DFT results

[HSE06 ΔSCF on r2SCAN+rVV10 geometries] hydroxylated (001) face of monoclinic-phase HfO2 bearing 7.6 bridging OH groups per square nanometer, C atom (bonded to 2 O, and to O of the surface) of intact adsorbed CO2, adsorbed at a surface density of 0.95 × 10¹⁴ per cm² (remark: its lab check passed, but had no case like this; a bond of the surface opens): C 1s binding energy (referenced to the vacuum level of the adsorbate-free surface, calibrated to one measured line) = 294.54 eV
[RPBE ΔSCF on r2SCAN+rVV10 geometries] bare Co(0001), C atom (bonded to 3 H and C) of intact adsorbed BuNH2, coverage 1.19 per nm² (remark: its lab check passed, but had no case like this; the hole is probably overscreened in this small cell): C 1s core-level binding energy relative to E_F (calibrated against one experimental peak) = 284.86 eV
[HSE06 ΔSCF on r2SCAN+rVV10 geometries] hydroxylated (001) face of monoclinic-phase ZrO2 bearing 7.5 bridging OH groups per square nanometer, C atom (in C4H10AlO; bonded to 3 H and Al) of the adsorbed product of the step O-H* + AlMe2(OiPr) → O-AlMe(OiPr)* + CH4, adsorbed at a surface density of 0.93 × 10¹⁴ per cm² (remark: its lab check passed, but had no case like this; the product may have lower forms): C 1s binding energy (referenced to the vacuum level of the adsorbate-free surface, calibrated to one measured line) = 288.23 eV
[r2SCAN ΔSCF on r2SCAN+rVV10 geometries] clean wurtzite ZnO(10-10), C atom (in C2H3O2; bonded to 3 H and C) of reacted acetic acid (split into C2H3O2 (on Zn) and H (on O)), adsorbed at a surface density of 0.75 × 10¹⁴ per cm² (remark: other products may be lower): C 1s binding energy (referenced to the vacuum level of the adsorbate-free surface, calibrated to one measured line) = 290.39 eV
[PBEsol ΔSCF on r2SCAN+rVV10 geometries] 0.25 ML O(fcc)/Pt(111)-(2×2), C atom (in C10H9Ru; bonded to H, 2 C and Ru; one of 9 alike) of the adsorbed product of the step RuCp2 → C10H9Ru* + H* (RuCp2 dissociates at a C-H bond of a ring), adsorbed at a surface density of 0.94 × 10¹⁴ per cm² (remark: its lab check passed, but had no case like this; the program warned about the relaxation's electronic state; the product may have lower forms): C 1s core-level binding energy relative to E_F (calibrated against one experimental peak) = 284.95 eV
[PBEsol ΔSCF on r2SCAN+rVV10 geometries] clean W(110), C atom (bonded to 2 H, C and Zn, and to W of the surface) of intact adsorbed ZnEt2, adsorbed at a surface density of 0.88 × 10¹⁴ per cm² (remark: its lab check passed, but had no case like this; at best metastable, as a reacted form is lower): C 1s core-level binding energy relative to E_F (calibrated against one experimental peak) = 283.88 eV
[PBEsol ΔSCF on r2SCAN+rVV10 geometries] hydroxylated α-Al2O3 (0001) facet with bridge-bonded OH at a surface concentration of 15.3/nm², C atom (bonded to H, 2 C and Mg; one of 2 alike) of intact adsorbed Mg(EtCp)2, adsorbed at a surface density of 0.73 × 10¹⁴ per cm² (remark: its lab check passed, but had no case like this; partly dissociated, with a bond stretched by over 18%): C 1s binding energy (referenced to the vacuum level of the adsorbate-free surface, calibrated to one measured line) = 286.65 eV
[r2SCAN ΔSCF on r2SCAN+rVV10 geometries] hydroxylated anatase TiO2 (001) facet with 4.7 singly coordinated OH groups per nm², C atom (in C12H30N3Ti; bonded to 2 H, N and C; one of 6 alike) of the adsorbed product of the step O-H* + Ti(NEt2)4 → O-Ti(NEt2)3* + HNEt2, adsorbed at a surface density of 0.78 × 10¹⁴ per cm² (remark: its lab check passed, but had no case like this; the real surface's full reconstruction is left out; the product may have lower forms): C 1s binding energy (referenced to the vacuum level of the adsorbate-free surface, calibrated to one measured line) = 290.65 eV
[HSE06 ΔSCF on r2SCAN+rVV10 geometries] 2×1-reconstructed Si(100) slab with both atoms of every dimer singly Cl-terminated, C atom (in C13H17HfO; bonded to 3 H and O) of reacted Hf(MeCp)2Me(OMe) (split into C13H17ClHfO (with Cl from the slab, with no bond to the surface) and CH3 (on Si)), adsorbed at a surface density of 0.42 × 10¹⁴ per cm² (remark: its lab check passed, but had no case like this; other products may be lower): C 1s binding energy (referenced to the vacuum level of the adsorbate-free surface, calibrated to one measured line) = 291.24 eV
[RPBE ΔSCF on r2SCAN+rVV10 geometries] TaN(100) (cubic, clean, distorted), C atom (bonded to 3 H and N; one of 4 alike) of intact adsorbed W(NtBu)2(NMe2)2, adsorbed at a surface density of 0.65 × 10¹⁴ per cm² (remark: its lab check passed, but had no case like this; the thin slab distorts; the surface is metastable, as it has a lower form; the slab is probably too thin, so it may be 0.4 eV off; at best metastable, as a reacted form is lower; a bond of the surface opens): C 1s core-level binding energy relative to E_F (calibrated against one experimental peak) = 285.97 eV
[PBEsol ΔSCF on r2SCAN+rVV10 geometries] clean β-Si3N4(0001) surface, C atom (in C6H18N3Si; bonded to 3 H and N; C-N 1.49 Å) of reacted SiH(NMe2)3 (split into C6H18N3Si (on N and Si) and H (on N)), adsorbed at a surface density of 0.67 × 10¹⁴ per cm² (remark: its lab check passed, but had no case like this; the surface is metastable, as it has a lower form; other products may be lower): C 1s binding energy (referenced to the vacuum level of the adsorbate-free surface, calibrated to one measured line) = 290.52 eV
[HSE06 ΔSCF on r2SCAN+rVV10 geometries] hydroxylated MgO(111), with 13.1 bridging OH per nm², C atom (in C5H5MgO3; bonded to H, 2 C and Mg) of the adsorbed product of the step O-Mg(C5H5)* + O3 → O-Mg(C5H5O3)* (earlier: MgCp2 binds at O-H and loses Cp as CpH), coverage 1.09 per nm² (remark: its lab check passed, but had no case like this; the product may have lower forms): C 1s binding energy (referenced to the vacuum level of the adsorbate-free surface, calibrated to one measured line) = 286.61 eV
[RPBE ΔSCF on r2SCAN+rVV10 geometries] bare Ta(110), C atom (in C8H13Pt; bonded to 3 H and Pt, and to 2 Ta of the surface) of reacted Pt(MeCp)Me3 (split into C8H13Pt (on Ta) and CH3 (on Ta)), coverage 0.81 per nm² (remark: its lab check passed, but had no case like this; other products may be lower): C 1s core-level binding energy relative to E_F (calibrated against one experimental peak) = 284.07 eV
[PBEsol ΔSCF on r2SCAN+rVV10 geometries] 0.25 ML O(fcc)/Ir(111)-(2×2), C atom (bonded to 3 H and N; one of 2 alike) of intact adsorbed SiH3(NMe2), adsorbed at a surface density of 0.98 × 10¹⁴ per cm² (remark: its lab check passed, but had no case like this; at best metastable, as a reacted form is lower): C 1s core-level binding energy relative to E_F (calibrated against one experimental peak) = 285.04 eV
[r2SCAN ΔSCF on r2SCAN+rVV10 geometries] bare Ge(100), with buckled dimers (p(2×2)), C atom (bonded to 2 H, C and Al; one of 3 alike) of intact adsorbed AlEt3, coverage 0.78 per nm² (remark: its lab check passed, but had no case like this; at best metastable, as a reacted form is lower): C 1s binding energy (referenced to the vacuum level of the adsorbate-free surface, calibrated to one measured line) = 287.69 eV
[PBEsol ΔSCF on r2SCAN+rVV10 geometries] a-Si2N2O terminated by NH2 (1.7 nm⁻²), OH (3.4 nm⁻²) and NH (3.4 nm⁻²), C atom (bonded to O and 2 C) of intact adsorbed hexafluoroacetylacetone (enol), adsorbed at a surface density of 0.85 × 10¹⁴ per cm² (remark: its lab check passed, but had no case like this; one small patch, and a learned potential made the glass; the surface is metastable, as it has a lower form; at best metastable, as a reacted form is lower): C 1s binding energy (referenced to the vacuum level of the adsorbate-free surface, calibrated to one measured line) = 291.94 eV